Calculated properties

cubic Co2GaSn in Fm-3m
functional: r2SCAN meta-GGA
crystallographic density Dx: 9.50 g cm⁻³
energy relative to competing phases: 155 meV per atom
atomisation energy per atom: 3.83 eV atom⁻¹
density of states at the Fermi level: 0.31 per eV per atom

Ba(BrO3)2 in Fdd2
functional: r2SCAN meta-GGA
net magnetization: 0.00 μB per atom

anti-bixbyite Mg3N2
functional: r²SCAN, harmonic
r2SCAN wavenumber of the lowest Γ-point optical phonon (negative when imaginary): 208 cm-1
maximum Γ-point phonon frequency ω_max (r²SCAN, no non-analytic term correction): 626 cm-1
min. cell-doubling phonon freq. (r2SCAN, imaginary as negative): 122 cm-1
largest-magnitude imaginary frequency in the r2SCAN phonon spectrum (shown as negative, 0 if none): 0 cm-1
maximum phonon energy ħω_max (r²SCAN): 678 cm-1
avg. phonon freq. (DFT, r2SCAN): 393 cm-1

D022 TiAl3
functional: r2SCAN meta-GGA
crystallographic density Dx: 3.42 g cm⁻³
energy relative to competing phases: 9 meV per atom
atomisation energy per atom: 4.30 eV atom⁻¹
density of states at the Fermi level: 0.39 per eV per atom
experiment: density = 3.369 g/cm³ (D0_22)